DFT results

compound & space group & case & functional & result \\
\hline
CaO3Sr2 & P-3m1 & Sr_Ca, in the growth limit that most favours this defect & r2SCAN with HSE06 band edges & energy of defect formation with the Fermi level at the gap centre -0.03 eV \\
(110)-oriented Ca2N3Ta surface & Cmc21 & top layer N, then CaTaN & r²SCAN & E_surf 1.84 J/m^2 \\